Simulation summary

compound, system, functional, shortest Ga-N distance (center to ligand) [Å], longest Ga-N distance (center to ligand) [Å], smallest N-Ga-N angle [degrees], largest N-Ga-N angle [degrees]
gaseous Ga(NH2)(NHtBu)2, name: amidobis(tert-butylamido)gallium, ωB97X-D3(BJ), 1.827, 1.834, 114, 124